DFT results

We ran r2SCAN+rVV10 on the tantalum boride Ta$_{5}$B$_{6}$ (space group Cmmm, no. 65) and found that its formation energy per atom is -0.9 eV atom⁻¹.

We ran r2SCAN on the Y-Pt-Ga compound Y$_{2}$Pt$_{3}$Ga$_{5}$ (space group Cmc2$_{1}$, no. 36) and found that its net spin moment is 0.0 μB/atom.

We ran r2SCAN on Sc3P2Te (space group P63/mmc) and found that its elastic shear modulus is 63 GPa and its E-modulus is 153 GPa.

We ran r2SCAN on wurtzite-derived BeSiN$_{2}$ (temperature: 300) and found that its c-axis lattice thermal conductivity at 300 K from the Boltzmann transport equation with r2SCAN is 147.63 W/m·K.

We ran r2SCAN+D4 on CuSbS3 (space group R-3) and found that its elastic shear modulus is 22 GPa and its E-modulus is 56 GPa.

When the manganese iron phosphide MnFeP$_{2}$ (space group Pmc2$_{1}$, no. 26) is calculated with r2SCAN+rVV10, the volume is 12 Å3/atom.

We ran r2SCAN+rVV10 on the Na-Li-In compound Na$_{12}$LiIn$_{6}$ (space group R$\bar{3}$, no. 148) and found that its elastic shear modulus is 11 GPa and its E-modulus is 27 GPa.

When Ga2Te3 (space group Cc) is calculated with HSEsol, the optical dielectric constant is 9.36, the lowest zone-centre optical mode frequency is 40 1/cm and the highest zone-centre phonon wavenumber with the longitudinal-optical (LO) correction is 249 1/cm.